Simulation summary

Formula & Space group & System & Method & Remark & Result \\
\hline
Ti4WIr3 & I4/mmm & - & LAK & doubtful: it includes the strain energy of another functional's geometry & formation energy from the elements -0.84 eV per atom \\
Hg6S3Se2Te & P31m & - & DFT-PBEsol & - & VRH shear modulus G 14.02 GPa; E_VRH 38.61 GPa; single-crystal elastic constant C11 71.40 GPa; single-crystal elastic constant C12 45.09 GPa; single-crystal elastic constant C13 38.05 GPa; single-crystal elastic constant C33 86.50 GPa \\
Mg2Zn3STe4 & R3m & +1% biaxial strain in the (11-20) plane & DFT-PBEsol & without LO-TO splitting & highest-frequency Γ mode without LO–TO splitting 348 1/cm \\
chalcopyrite CuGaS2 & - & - & PET-OMat-S (machine-learned potential) & - & maximum zone-centre phonon frequency ω_max of the modelled cell 342.2 1/cm \\